First-principles data

Crystal	Space group	System	Theory	Remark	Result
alpha-Al2O3	-	Mg–vacancy complex (Mg_Al–Vac_Al), charge -1, spin 1/2, about C1 symmetry, nucleus: Al with 6 O at 1.76 to 2.08 Å, 1.92 Å from the atom with the most spin	HSE06 hybrid DFT	the ground state is unsure	²⁷Al quadrupolar coupling constant -4.62 MHz; EFG asymmetry (Vxx − Vyy)/Vzz 0.46; site spin magnetisation (Voronoi-cell integration) -0.006 electrons; local s-channel spin population (PAW-sphere projection) -0.002 electrons; Np↑ − Np↓ in the atom's PAW sphere -0.003 electrons; d contribution to the site's PAW-sphere spin magnetisation -0.001 electrons
wurtzite ZnO	P63mc	Ag on Zn's site, charge +1, spin 1, about Cs symmetry, nucleus: O with 3 Zn at 2.02 Å and 1 Ag at 2.13 Å, 2.13 Å from the atom with the most spin, mean of 2 alike	PBEsol on HSE06 geometries	-	¹⁷O hyperfine coupling (Axx + Ayy + Azz)/3 -13.9 MHz; electron–nuclear dipolar coupling constant T for ¹⁷O (A∥ = A_iso + 2T) -16.5 MHz; ¹⁷O quadrupolar coupling constant CQ -3.19 MHz; site spin magnetisation (Voronoi-cell integration) 0.245 electrons
isolated neutral Ti–Pd atom pair	-	lowest-energy state found, with respect to the isolated atoms	scalar-relativistic Hartree-Fock	not checked against measurements	interaction potential at an internuclear distance of 2 Å 0.948 eV
a-In–Ga–Zn–O with cation ratio In:Ga:Zn = 4:1:1	-	O atom (neighbours Ga at 1.90 Å (which has 6 O), Zn at 1.96 Å (5 O), In at 2.02 Å (5 O); 3.18 Å from the defect) at an O vacancy (charge +2; the missing O was bonded to 3 In and 1 Zn; nearest metals In at 2.4 Å, In at 2.6 Å, Zn at 2.6 Å, In at 2.7 Å and In at 3.3 Å), 1 eV broadening applied, energy calibrant: measured ZnO peak	r2SCAN with a full core hole	not checked against measurements; a learned potential made the glass	O K-edge absorption cross section at the 1st of 3 peaks 0.34 Mb; maximum cross-section σ_max of O K-edge absorption peak 2 of 3 1.09 Mb; peak absorption cross section σ_peak at the oxygen K edge (3rd peak out of 3) 0.72 Mb